Computed values

Mg2SnGeN4 (space group Pmn21, No. 31) by DD-RSH-CAM -> theoretical lowest direct bandgap 3.327 eV
Zr2SSe2Te (space group Pm, No. 6), +1.6% uniaxial deformation along [001] by HSE12 -> theoretical lowest direct bandgap 0.801 eV
Al3PAs2 (space group Imm2), -3% biaxial strain in the (001) plane by rev-vdW-DF2 -> theoretical lowest direct bandgap 1.497 eV
RbSnP (space group P3m1, No. 156) by WC -> theoretical lowest direct bandgap 0.628 eV
InAl4As4Sb (space group I-4m2, No. 119) by HSE06 -> theoretical lowest direct bandgap 1.661 eV
Cu3VS3Se (space group R3m), +0.75% uniaxial strain along [11-20] by r²SCAN+SOC -> theoretical lowest direct bandgap 1.462 eV
LiAgIn2Se3Te (space group P1) by PBE0 -> theoretical lowest direct bandgap 2.295 eV
Al4P2AsSb (space group R3m, No. 160) by r²SCAN0 -> theoretical lowest direct bandgap 2.367 eV